Formula	Symmetry	Functional	DOS within ~0.2 eV of E_F [states/eV per atom]
Y6AlTe2	P-62m	HISS	0.973